r2SCAN run on B3P2As (11-20) surface (#156), 8.1 Å film finished: average nearest-neighbor distance = 1.942 Å, separation of the film's two opposite outermost atomic planes = 7.138 Å, separation of the closest pair of atoms = 1.897 Å
PBEsol run on manganese rhodium antimonide (Mn2Rh3Sb) (#164), (10-10) surface, 3.8 Å film finished: average nearest-neighbor distance = 2.498 Å, separation of the film's two opposite outermost atomic planes = 2.486 Å, separation of the closest pair of atoms = 2.436 Å
r2SCAN run on magnesium iridium rhodium germanide (Mg4IrRhGe2) (#187), (11-20) surface, 8.5 Å film finished: average nearest-neighbor distance = 2.590 Å, separation of the film's two opposite outermost atomic planes = 6.746 Å, separation of the closest pair of atoms = 2.336 Å
PBEsol run on Zr2Zn2GaAl intermetallic, thin film exposing the (11-20) face, about 8 Å thick, with Sn for the outermost Al finished: average nearest-neighbor distance = 2.635 Å, height difference Δz between the highest and lowest atoms = 7.047 Å, nearest-neighbor distance between a substituted site and the rest of the film = 2.682 Å
r2SCAN run on ramsdellite TiO2 (100) surface, 18.8 Å film finished: average nearest-neighbor distance = 1.866 Å, separation of the film's two opposite outermost atomic planes = 18.37 Å, separation of the closest pair of atoms = 1.828 Å
PBEsol run on L21 TbPd2Sn (110) surface, 9.5 Å film finished: average nearest-neighbor distance = 2.787 Å, separation of the film's two opposite outermost atomic planes = 7.761 Å, separation of the closest pair of atoms = 2.769 Å
r2SCAN run on Ag2In (Cmcm), (001) surface, 12.0 Å film finished: average nearest-neighbor distance = 2.934 Å, separation of the film's two opposite outermost atomic planes = 10.07 Å, separation of the closest pair of atoms = 2.929 Å
HSE06+D3 run on ZrPtSSe3 (#8), 2D sheet, 1 layer finished: average nearest-neighbor distance = 2.488 Å, height difference Δz between the highest and lowest atoms = 3.236 Å, cell length a = 3.679 Å, cell parameter along the b axis = 6.098 Å
r2SCAN run on niobium copper silicide (Nb2CuSi2) (#71), (100) surface, 7.3 Å film finished: average nearest-neighbor distance = 2.437 Å, separation of the film's two opposite outermost atomic planes = 5.715 Å, separation of the closest pair of atoms = 2.282 Å
r2SCAN run on Zn2SiO4 (I-42m), (100) surface, 11.8 Å film finished: average nearest-neighbor distance = 1.710 Å, separation of the film's two opposite outermost atomic planes = 11.46 Å, separation of the closest pair of atoms = 1.597 Å
PBEsol run on Co3Pt4Ni2 intermetallic, thin film exposing the (100) face, about 8 Å thick (on the ordered crystal's own axes), with Al for the outermost Pt finished: average nearest-neighbor distance = 2.455 Å, height difference Δz between the highest and lowest atoms = 6.244 Å, nearest-neighbor distance between a substituted site and the rest of the film = 2.441 Å
r2SCAN run on NbNi4 intermetallic (#74), (001) surface, 18.3 Å film finished: average nearest-neighbor distance = 2.422 Å, separation of the film's two opposite outermost atomic planes = 17.02 Å, separation of the closest pair of atoms = 2.336 Å
HSE06 run on cerium titanium oxide (CeTi2O6) (#162), (11-20) surface, 10.1 Å film finished: average nearest-neighbor distance = 1.894 Å, separation of the film's two opposite outermost atomic planes = 9.308 Å, separation of the closest pair of atoms = 1.805 Å
r2SCAN run on rubidium platinum telluride (Rb2PtTe2) (#71), (100) surface, 6.0 Å film finished: average nearest-neighbor distance = 2.965 Å, separation of the film's two opposite outermost atomic planes = 4.438 Å, separation of the closest pair of atoms = 2.532 Å
HSE06 run on potassium lithium sulfide (KLiS) (#129), (100) surface, 17.1 Å film finished: average nearest-neighbor distance = 2.672 Å, separation of the film's two opposite outermost atomic planes = 15.24 Å, separation of the closest pair of atoms = 2.348 Å
PBEsol run on zircon-type NdCrO4 (110) surface, 5.1 Å film finished: average nearest-neighbor distance = 1.788 Å, separation of the film's two opposite outermost atomic planes = 4.457 Å, separation of the closest pair of atoms = 1.659 Å
r2SCAN run on Ba2Pt (R-3m), (11-20) surface, 11.3 Å film finished: average nearest-neighbor distance = 3.029 Å, separation of the film's two opposite outermost atomic planes = 8.978 Å, separation of the closest pair of atoms = 2.977 Å
r2SCAN run on indium zirconium telluride (In2ZrTe3) (#12), (010) surface, 12.8 Å film finished: average nearest-neighbor distance = 2.947 Å, separation of the film's two opposite outermost atomic planes = 11.74 Å, separation of the closest pair of atoms = 2.754 Å
r2SCAN run on Mg3Au2In intermetallic (#26), (110) surface, 4.0 Å film finished: average nearest-neighbor distance = 2.725 Å, separation of the film's two opposite outermost atomic planes = 3.207 Å, separation of the closest pair of atoms = 2.657 Å
r2SCAN run on magnesium zinc oxide (MgZn3O4) (#63), (110) surface, 11.0 Å film finished: average nearest-neighbor distance = 1.900 Å, separation of the film's two opposite outermost atomic planes = 8.753 Å, separation of the closest pair of atoms = 1.847 Å
HSE06 run on lithium gold sulfide (LiAuS2) (#12), (100) surface, 13.4 Å film finished: average nearest-neighbor distance = 2.390 Å, separation of the film's two opposite outermost atomic planes = 11.85 Å
r2SCAN run on palladium telluride (Pd3Te2) (#63), (100) surface, 5.8 Å film finished: average nearest-neighbor distance = 2.656 Å, separation of the film's two opposite outermost atomic planes = 4.140 Å, separation of the closest pair of atoms = 2.608 Å
HSE06 run on strontium zinc oxide (SrZnO2) (#62), (010) surface, 6.6 Å film finished: average nearest-neighbor distance = 2.050 Å, separation of the film's two opposite outermost atomic planes = 7.681 Å, separation of the closest pair of atoms = 1.862 Å
HSE06 run on potassium zinc phosphide (KZnP) (#194), (11-20) surface, 10.1 Å film finished: average nearest-neighbor distance = 2.595 Å, separation of the film's two opposite outermost atomic planes = 8.894 Å, separation of the closest pair of atoms = 2.200 Å
r2SCAN+D3(BJ) run on niobium tin sulfide (Nb2Sn3S10) (#12), 2D sheet, 2 layers finished: average nearest-neighbor distance = 2.468 Å, height difference Δz between the highest and lowest atoms = 8.989 Å, mean spacing of neighbouring layers = 5.822 Å
HSE06 run on magnesium hafnium titanium nitride (Mg3Hf2TiN6) (#12), (100) surface, 19.8 Å film finished: average nearest-neighbor distance = 2.128 Å, separation of the film's two opposite outermost atomic planes = 17.67 Å, separation of the closest pair of atoms = 2.006 Å
r2SCAN run on lanthanum palladium germanide (La3Pd3Ge) (#44), (010) surface, 8.6 Å film finished: average nearest-neighbor distance = 2.760 Å, separation of the film's two opposite outermost atomic planes = 6.909 Å, separation of the closest pair of atoms = 2.506 Å
r2SCAN run on Ge2SnTe4 (110) surface (#12), 3.9 Å film finished: average nearest-neighbor distance = 2.768 Å, separation of the film's two opposite outermost atomic planes = 2.656 Å, separation of the closest pair of atoms = 2.716 Å
r2SCAN+D3(BJ) run on platinum palladium selenide (Pt2PdSe6) (#162), 2D sheet, 1 layer finished: average nearest-neighbor distance = 2.506 Å, height difference Δz between the highest and lowest atoms = 2.659 Å, cell length a = 6.375 Å
r2SCAN run on YPt2Sn intermetallic (#194), (10-10) surface, 3.9 Å film finished: average nearest-neighbor distance = 2.674 Å, separation of the film's two opposite outermost atomic planes = 2.458 Å, separation of the closest pair of atoms = 2.653 Å
HSE06 run on CaHfS3 (Pnma), (100) surface, 10.4 Å film finished: average nearest-neighbor distance = 2.516 Å, separation of the film's two opposite outermost atomic planes = 9.313 Å, separation of the closest pair of atoms = 2.341 Å
r2SCAN run on yttrium platinum sulfide (Y5PtS4) (#139), (100) surface, 5.9 Å film finished: average nearest-neighbor distance = 2.715 Å, separation of the film's two opposite outermost atomic planes = 4.101 Å, separation of the closest pair of atoms = 2.638 Å